Simulation summary

crystal & symmetry & experiment & method & result \\
\hline
cadmium chloride & I4$_{1}$/amd & CdCl2 (hexagonal, R-3m): density = 4.047 g/cm³ (298 K) & r²SCAN+D4 & calculated density 3.88 g/cm3; energy above the lowest-energy combination of other phases 46 meV/atom \\
cesium tetrachlorozincate & P2$_{1}$/m & Cs2ZnCl4 (Pnma): density = 3.329 g/cm³ (pycnometry) & r²SCAN+rVV10 & calculated density 3.48 g/cm3; energy above the lowest-energy combination of other phases 11 meV/atom; cohesive energy 3.24 eV/atom \\
strontium palladium arsenide Sr$_{3}$Pd$_{2}$As$_{2}$ & Immm & - & r2SCAN & calculated density 5.39 g/cm3; energy above the lowest-energy combination of other phases 213 meV/atom; cohesive energy 3.63 eV/atom; total density of states (TDOS) at E$_{F}$ 0.34 per eV per atom \\
SrSi & Pnma & SrSi (CrB type (CaSi isotype), Cmcm): density = 3.47 g/cm³ (single crystal, X-ray density) & r2SCAN & calculated density 3.48 g/cm3; energy above the lowest-energy combination of other phases 9 meV/atom; cohesive energy 3.77 eV/atom; total density of states (TDOS) at E$_{F}$ 0.21 per eV per atom \\
orthorhombic potassium cadmium fluoride & - & - & r²SCAN+rVV10 & calculated density 4.35 g/cm3; energy above the lowest-energy combination of other phases -16 meV/atom; cohesive energy 3.72 eV/atom \\
manganese thorium nitride MnTh$_{2}$N$_{3}$ & Immm & density = 10.796 g/cm³ (U2CrN3 type, X-ray density, X-ray diffraction) & r2SCAN & calculated density 10.76 g/cm3; energy above the lowest-energy combination of other phases -15 meV/atom; cohesive energy 6.48 eV/atom; total density of states (TDOS) at E$_{F}$ 0.25 per eV per atom \\
Sc2Mo3O12 & Pbcn & - & r2SCAN & calculated density 3.06 g/cm3; energy above the lowest-energy combination of other phases -67 meV/atom; cohesive energy 6.14 eV/atom \\
ZrCs$_{2}$B$_{6}$O$_{12}$ & R$\bar{3}$ & - & r²SCAN+rVV10 & calculated density 3.64 g/cm3; energy above the lowest-energy combination of other phases 12 meV/atom; cohesive energy 6.57 eV/atom \\
RhSi & P63/mmc & RhSi (cubic, P213): density = 8.51 g/cm³ & r2SCAN & calculated density 7.45 g/cm3; cohesive energy 5.71 eV/atom; total density of states (TDOS) at E$_{F}$ 0.341 per eV per atom \\
Cs2ZnI4 & P21/m & - & r²SCAN+rVV10 & calculated density 4.42 g/cm3; energy above the lowest-energy combination of other phases -10 meV/atom; cohesive energy 2.65 eV/atom \\
hafnium titanium zinc nitride HfTiZnN & Cmcm & - & r2SCAN & calculated density 9.30 g/cm3; energy above the lowest-energy combination of other phases -13 meV/atom; cohesive energy 5.51 eV/atom; total density of states (TDOS) at E$_{F}$ 0.44 per eV per atom \\
CuZrGeAs & P4/nmm & - & r2SCAN & calculated density 7.54 g/cm3; energy above the lowest-energy combination of other phases 2 meV/atom; cohesive energy 4.75 eV/atom; total density of states (TDOS) at E$_{F}$ 0.14 per eV per atom \\